Computed values

Q: What does DFT-PBEsol give for In2GaAl3N6 (No. 8)?
A: The electron effective mass is 0.20 electron masses.

Task: estimate the PBEsol+U result for ordered ZnSe0.5Te0.5 (No. 156).
Answer: electron effective mass 0.09 electron masses

Q: What does DFT-PBEsol give for InGaAlN3 (No. 156)?
A: The electron effective mass is 0.13 electron masses.

Task: estimate the DFT-PBEsol result for HfGeSiO6 (No. 3).
Answer: electron effective mass 0.66 electron masses

Task: estimate the LAK result for Ta2O5 (Cm) (+2.25% shear strain between [001] and [010]).
Answer: electron effective mass 2.71 electron masses

Q: What does PBE+SOC give for AgAlTe2 (I-42d)?
A: The electron effective mass is 0.09 electron masses.

Task: estimate the DFT-PBEsol result for palmierite-type strontium orthovanadate (+2.4% uniaxial deformation along [0001], cell otherwise fixed).
Answer: electron effective mass 2.02 electron masses

Task: estimate the DFT-PBEsol result for InScZnO4 (No. 160) (+2% uniaxial deformation along [11-20], cell otherwise fixed).
Answer: electron effective mass 0.25 electron masses

Task: estimate the DFT-PBE result for ordered Ge0.5Si2.5N4 (No. 6) ((001) in-plane biaxial strain of +1.5%).
Answer: electron effective mass 0.46 electron masses

Q: What does DFT (LDA) give for SnPbZr2O6 (No. 25) (+1.5% [010] uniaxial strain)?
A: The electron effective mass is 0.37 electron masses.

Q: What does rev-vdW-DF2 give for ordered W0.5Mo0.5Te2 (No. 164) ((0001) in-plane biaxial strain of -1.5%)?
A: The electron effective mass is 0.46 electron masses.

Q: What does DFT (LDA) give for ZrCl4 (zirconium chloride) (No. 13) (remark: doubtful)?
A: The electron effective mass is 2.25 electron masses.

Q: What does DFT (r2SCAN) give for SnSi5Ge6 (No. 6) (-1.6% [100] uniaxial strain)?
A: The electron effective mass is 0.27 electron masses.

Task: estimate the DFT-PBE result for ordered TlCl0.5Br0.5 (No. 123) (remark: doubtful).
Answer: electron effective mass 0.23 electron masses

Q: What does DFT (r2SCAN) give for W2MoO9 (No. 164) (remark: doubtful)?
A: The electron effective mass is 0.24 electron masses.

Task: estimate the PW91 result for ordered In0.5Al0.5YN2 (No. 156).
Answer: electron effective mass 0.17 electron masses

Q: What does DFT-PBE give for alpha-caesium lead bromide?
A: The electron effective mass is 0.22 electron masses.

Q: What does DFT-PBEsol give for ordered MnS0.5Se0.5 (No. 12) (+1.6% [001] uniaxial strain) (remark: doubtful: the gap is so narrow that the bands may be inverted)?
A: The electron effective mass is 0.82 electron masses.

Q: What does DFT (LDA) give for InScO3 (Cm) (on the lattice of InGaO3)?
A: The electron effective mass is 0.37 electron masses.

Task: estimate the GLLB-SC result for CdZnTe2 (R3m) (+1% uniaxial strain along [11-20]).
Answer: electron effective mass 0.08 electron masses

Q: What does DFT-PBEsol give for Li2CdTa2O7 (No. 139)?
A: The electron effective mass is 0.63 electron masses.

Q: What does PBE+D3(BJ) give for W4Se7Te (Cm) (+2.4% biaxial strain in the (100) plane)?
A: The electron effective mass is 0.46 electron masses.

Task: estimate the GLLB-SC result for SrGa2Se4 (strontium selenogallate) (No. 66).
Answer: electron effective mass 0.39 electron masses

Q: What does DFT-PBE give for Ba2SrTi3O9 (No. 123)?
A: The electron effective mass is 0.57 electron masses.